crystal & space group & method & result \\
\hline
Ca3Ni4Si4 & Immm & r²SCAN & mean Bader atomic volume of calcium 13.1 Å^3; mean Bader atomic volume of nickel 17.5 Å^3; mean Bader atomic volume of silicon 19.8 Å^3 \\
Cl$_6$Rb$_3$Y & C2/c & r2SCAN+rVV10 & mean Bader atomic volume of rubidium 28.1 Å^3; mean Bader atomic volume of yttrium 13.8 Å^3; mean Bader atomic volume of chlorine 34.7 Å^3 \\